First-principles data

At the DFT-HSE06 level, interstitial Rh (Rh(i)) in monoclinic hafnium oxide (space group P21/c, #14) (charge +2, spin 1/2, about Ci symmetry, nucleus: Hf with 7 O at 2.02 to 2.29 Å, 4.72 Å from the atom with the most spin, mean of 2 alike) (remark: hardly checked against measurements for such a metal; the isotropic part lacks core polarization) shows an A_iso(¹⁷⁷Hf) of 6.84 MHz and an axial part (A∥ − A_iso)/2 of the ¹⁷⁷Hf hyperfine tensor of 1.23 MHz.